Calculated properties

DFT (r2SCAN) predicts that orthorhombic HfO6W2 [Pnnm] has a density of 10.46 g/cm^3, an energy relative to competing phases of 79 meV/atom and an atomization energy per atom of 6.96 eV per atom.

DFT (r2SCAN) gives MgIn2SiN4 [P21/c] a density of 5.33 g/cm^3, an energy relative to competing phases of 58 meV/atom and an atomization energy per atom of 4.47 eV per atom.

r2SCAN+rVV10 gives tetragonal As3Mn7 [I4/mmm] a density of 6.99 g/cm^3, an energy relative to competing phases of 38 meV/atom, an atomization energy per atom of 3.65 eV per atom and a D(EF) of 0.29 per eV per atom.

r2SCAN+rVV10 gives trigonal NiTe2Ti [P3m1] a density of 6.35 g/cm^3 and an atomization energy per atom of 4.45 eV per atom.

r2SCAN+rVV10 gives triclinic F2O13Si4V6 [P-1] a density of 3.90 g/cm^3, an energy relative to competing phases of 40 meV/atom and an atomization energy per atom of 6.25 eV per atom.

DFT (r2SCAN) gives monoclinic BY7 [P21] a density of 4.25 g/cm^3, an energy relative to competing phases of 109 meV/atom, an atomization energy per atom of 4.39 eV per atom and a D(EF) of 0.65 per eV per atom.

r2SCAN+rVV10 gives AgGa4P3Se2 [P2] a density of 4.88 g/cm^3, an energy relative to competing phases of 19 meV/atom and an atomization energy per atom of 3.63 eV per atom.

DFT (r2SCAN) gives KSrRhNbO6 [Fdd2] a density of 5.60 g/cm^3, an energy relative to competing phases of 47 meV/atom, an atomization energy per atom of 5.45 eV per atom and a D(EF) of 0.19 per eV per atom.

DFT (r2SCAN) gives triclinic Cs4N3NaPbS3 [P1] a density of 3.95 g/cm^3 and an atomization energy per atom of 3.31 eV per atom.

DFT (r2SCAN) predicts that Na2Hf4V3N9 [C2/m] has a density of 8.89 g/cm^3, an energy relative to competing phases of 117 meV/atom, an atomization energy per atom of 6.15 eV per atom and a D(EF) of 0.08 per eV per atom.

DFT (r2SCAN) gives orthorhombic HfS5SnSr [Imma] a density of 4.94 g/cm^3, an energy relative to competing phases of 195 meV/atom and an atomization energy per atom of 4.57 eV per atom.

DFT (r2SCAN) predicts that orthorhombic GaSnV2 [Cmmm] has a density of 6.23 g/cm^3, an energy relative to competing phases of 65 meV/atom, an atomization energy per atom of 4.01 eV per atom and a D(EF) of 0.21 per eV per atom.

r2SCAN+rVV10 gives ScAs3Se6 [Cm] a density of 5.06 g/cm^3, an energy relative to competing phases of 13 meV/atom and an atomization energy per atom of 3.54 eV per atom.

r2SCAN+U gives tetragonal Gd3O6Ti [I-4m2] a density of 7.40 g/cm^3 and an energy relative to competing phases of 171 meV/atom.

r2SCAN+rVV10 gives monoclinic AsIr2O5 [P2/m] a density of 9.31 g/cm^3, an energy relative to competing phases of 134 meV/atom, an atomization energy per atom of 4.98 eV per atom and a D(EF) of 0.31 per eV per atom.

DFT (r2SCAN) predicts that Zn3PtO5 [Pmn21] has a density of 7.68 g/cm^3, an energy relative to competing phases of 9 meV/atom and an atomization energy per atom of 4.01 eV per atom.

DFT (r2SCAN) predicts that tetragonal GeN4Zr2 [P42/nmc] has a density of 5.92 g/cm^3, an energy relative to competing phases of 45 meV/atom, an atomization energy per atom of 6.13 eV per atom and a D(EF) of 0.09 per eV per atom.

r2SCAN+rVV10 gives trigonal As2Ga4O9 [P321] a density of 5.30 g/cm^3 and an atomization energy per atom of 4.75 eV per atom.

DFT (r2SCAN) predicts that Tc4Os3Al [C2/m] (no spin) has a density of 14.54 g/cm^3, an atomization energy per atom of 6.74 eV per atom and a D(EF) of 0.639 per eV per atom.

Measurements on RbAu (Pm-3m) find a density of 6.78 g/cm³ (CsCl type). DFT (r2SCAN) gives RbAu [Pm-3m] a density of 6.83 g/cm^3, an energy relative to competing phases of 21 meV/atom and an atomization energy per atom of 2.38 eV per atom.

DFT (r2SCAN) gives tetragonal Ca3Fe2C2H [I-4m2] a density of 3.10 g/cm^3, an energy relative to competing phases of 222 meV/atom and an atomization energy per atom of 4.16 eV per atom.

r2SCAN+rVV10 gives monoclinic S6Sb2Si [C2/c] a density of 3.40 g/cm^3, an energy relative to competing phases of 1 meV/atom and an atomization energy per atom of 3.63 eV per atom.

DFT (r2SCAN) gives orthorhombic F6SbSc [Pna21] a density of 3.71 g/cm^3, an energy relative to competing phases of 14 meV/atom and an atomization energy per atom of 4.84 eV per atom.

r2SCAN+rVV10 predicts that monoclinic O6SnTiY2 [P21/m] has a density of 5.18 g/cm^3, an energy relative to competing phases of 36 meV/atom and an atomization energy per atom of 6.72 eV per atom.